monazite-type lanthanum vanadate (temperature: 600) was studied in Boltzmann equation in PET-MAD, on a structure that the potential relaxed and DFT didn't, where its wave-like tunneling fraction of κ$_{L}$ at 600 K from the Boltzmann transport equation with a machine learning potential equals 44.14 %, its fraction of the scattering of heat-carrying phonons arising from four-phonon (4ph) processes at 600 K in a Boltzmann transport calculation with a machine learning interatomic potential (MLIP) equals 14.5 %, its Λ at κ$_{cum}$/κ$_{L}$ = 0.5 (MLP-based phonon BTE, 600 K) equals 2.6 nm, its κ$_{L}$ along a at 600 K (MLIP, BTE) equals 1.32 W/(m K), its b-axis lattice thermal conductivity at 600 K (machine-learned interatomic potential, phonon BTE) equals 1.22 W/(m K) and its κ$_{L}$,c(600 K) from MLIP + phonon BTE equals 1.48 W/(m K).